HfSiO4 in I41/amd, B on Si's site next to Si on Hf's site / DFT (r2SCAN) / lowest energy found relative to the nearest pair (charge -1, 4.65 Å apart): 1.05 eV
bixbyite In2O3 in Ia-3, Zn on In's site next to a vacancy of O / DFT (r2SCAN) / lowest energy found relative to the nearest pair (charge +1, 4.78 Å apart): 0.72 eV / lowest energy found relative to the nearest pair (charge +1, 4.98 Å apart): 0.49 eV
cubic Sc2O3, vacancy-Si pair (V_O–Si_Sc) / DFT (r2SCAN) / lowest energy found relative to the nearest pair (charge +3, 4.65 Å apart): 1.34 eV / lowest energy found relative to the nearest pair (charge +3, 4.8 Å apart): 0.46 eV
m-HfO2, Mg-C pair (Mg_Hf–C_O) / DFT (r2SCAN) / lowest energy found relative to the nearest pair (charge -4, 3.84 Å apart): -0.83 eV / lowest energy found relative to the nearest pair (charge -4, 4.02 Å apart): -0.70 eV / lowest energy found relative to the nearest pair (charge -4, 4.24 Å apart): -0.83 eV / lowest energy found relative to the nearest pair (charge -4, 4.36 Å apart): -0.89 eV / lowest energy found relative to the nearest pair (charge -4, 4.45 Å apart): -0.78 eV / lowest energy found relative to the nearest pair (charge -4, 4.49 Å apart): -0.66 eV